| crystal | space group | system | theory | remark | result |
|---|---|---|---|---|---|
| CsKAuSb | Ama2 | - | DFT (PBEsol) | doubtful | harmonic mean of the directional hole effective masses 1.260 m_0 |
| CaMg2Se3 | Immm | - | DD-r²SCANH | - | calculated minimum direct band gap 3.853 eV |
| BaMg2AgIn | I4mm | - | hybrid DFT (HSE06) | - | D(E) averaged from about 0.2 eV below to about 0.2 eV above E_F 0.704 states/eV per atom |
| GaAl2As3 | P3m1 | (11-20) in-plane biaxial strain of +0.8% | DFT (PBEsol) | - | strain energy 1.305 meV per atom; mean in-plane stress (negative in compression) 1.171 GPa |
| BaCaAu2Ag2 | P-3m1 | - | DFT (r2SCAN) | - | E_f -0.57 eV per atom |
| Li2TlGaS4 | I-4 | - | evGW0@r²SCAN | - | calculated minimum direct band gap 3.429 eV |
| CrSnO4 | P213 | - | r²SCAN+rVV10 | - | effective mass of electrons 5.22 m_0 |
| L21 MnCo2Si | - | (001) in-plane biaxial strain of +0.5% | PBEsol+DMFT | - | max. long-lived d moment (PM state) 3.302 μ_B; maximum instantaneous local moment of a d shell 3.503 μ_B |